Calculated properties

Crystal	Space group	System	Functional	Remark	Mean carrier speed at the Fermi energy [10⁵ m/s]
cubic trinickel aluminide (Ni3Al)	Fm-3m, #225	-	WC	-	2.987
B2 AlPd	Pm-3m, #221	-	SCAN	doubtful	10.37
Li2InSn	Fm-3m	at 8 GPa	r2SCAN	doubtful	12.68
hexagonal RuSi2	P6/mmm, #191	-	SCAN	doubtful	5.339